- Si(110) with adsorbed H covering the rest of the surface, band of the symmetric stretch of H bonded to B and Ge (one mode per cell) at the reacting site after the step B2H6(g) → BH3* + BH3(g) (at two bonded surface atoms (bare Ge and bare Ge)), 1.3 nm² cell: r2SCAN+rVV10 (remark: not checked against measurements; the product may have lower forms) infrared intensity (per cell, field normal to the surface) 0.1 km/mol
- OH-terminated α-cristobalite SiO2(101) with 4.9 single Si-OH groups per nm², band of the antisymmetric deformation of CH3 bonded to C (6 modes per cell) at the reacting site after the step O-HfCl3* + tBuOH → O-HfCl2(OtBu)* + HCl (earlier: HfCl4 binds at O-H and loses Cl as HCl), 1.6 nm² cell: PBEsol (remark: not checked against measurements; the product may have lower forms; rough, from few k-points) infrared intensity (per cell, summed over both in-plane directions) 9.8 km/mol